| compound | symmetry | case | experimental value | method | result |
|---|---|---|---|---|---|
| MnNi2Sn2 | P-3m1 | - | - | DFT-r2SCAN | crystallographic density Dx 8.21 g/cm³; energy relative to the most stable decomposition products 15 meV per atom; atomization energy per atom 4.00 eV atom⁻¹; electronic DOS g(EF) 0.27 per eV per atom |
| Dion–Jacobson CsBa2Nb3O10 | - | - | - | DFT-r2SCAN | area-averaged γ of the equilibrium crystal shape (ECS) 0.47 J m-2; Wulff area fraction of the main facet family 60 %; flatness of the equilibrium crystal habit 3.01; Wulff shape elongation 1; ECS sphericity 0.74; E_f of a 5 nm nanoparticle -2.978 eV atom⁻¹ |
| CrSn6Ge6Te13 | #146 | - | - | DFT-r2SCAN | mean atomic volume 29.8 A^3/atom |
| aluminum boride AlB | #160 | - | - | r2SCAN+rVV10 | formation energy from the elements 0.05 eV atom⁻¹ |
| lead samarium zirconium oxide PbSm2ZrO7 | #74 | - | - | DFT-r2SCAN | crystallographic density Dx 7.67 g/cm³; energy relative to the most stable decomposition products 8 meV per atom |
| K2Hf6P3Te6 | #162 | - | - | r2SCAN+rVV10 | crystallographic density Dx 7.40 g/cm³; energy relative to the most stable decomposition products -25 meV per atom; atomization energy per atom 5.22 eV atom⁻¹; electronic DOS g(EF) 0.27 per eV per atom |
| CdAl3Sb3Te | #25 | - | - | DFT-r2SCAN | G 26 GPa; elastic modulus (E) 67 GPa |
| diniobium carbide | #164 | (01-13) surface plane | - | r2SCAN+rVV10 | electron work function 3.94 eV |
| zinc-blende gallium nitride | - | (110) surface plane | GaN (P63mc): ionisation energy = 7.5 eV (p-type; sum of electron affinity and band gap) | DFT-r2SCAN | ionization energy 5.92 eV |
| actinium iron aluminum oxide Ac3FeAl2O9 | #164 | - | - | DFT-HSE06 | maximum local magnetic moment 4.02 μB; volume magnetization μ0M 0.00 T; energy gain of the FM state over the most stable alternative spin configuration -7 meV per magnetic atom |
| In4Se3S3 | #156 | - | - | r2SCAN+rVV10 | calculated E_gap 0.97 eV |
| thenardite-type silver sulphate | - | (011) surface plane | - | r2SCAN+rVV10 | surface formation energy 0.53 J m-2 |
| lanthanum bismuth indium oxide LaBiIn2O6 | #31 | - | - | DFT-HSE06 | formation energy from the elements -1.95 eV atom⁻¹ |
| Mg23ZnSb4As4N8 | Pmm2 | - | - | DFT-r2SCAN | crystallographic density Dx 4.06 g/cm³; energy relative to the most stable decomposition products 22 meV per atom; atomization energy per atom 3.30 eV atom⁻¹ |
| NaBe6Sc4Si12O36 | #175 | - | - | DFT-r2SCAN | crystallographic density Dx 2.67 g/cm³; energy relative to the most stable decomposition products 30 meV per atom; atomization energy per atom 6.48 eV atom⁻¹; electronic DOS g(EF) 0.09 per eV per atom |
| AgCu2SbS4 | #82 | - | - | HSE06+D3 | formation energy from the elements -0.23 eV atom⁻¹ |